Simulation summary

Task: estimate the WC result for a (111) slab of Co in Fm$\bar{3}$m (film thickness 10.0 Å).
Answer: net moment 1.66 μB/atom

Task: estimate the DFT (PBE) result for a (010) slab of WVO$_{4}$ in Cmmm (film thickness 6.9 Å).
Answer: net moment 0.37 μB/atom

Q: What does DFT (PBE) give for a slab cut parallel to the (100) plane of WGeSi (~8 Å thick, outermost Ge replaced by V)?
A: The net moment is 0.15 μB/atom.

Task: estimate the DFT-LDA result for MnVSi2 in P21.
Answer: net moment 0.12 μB/atom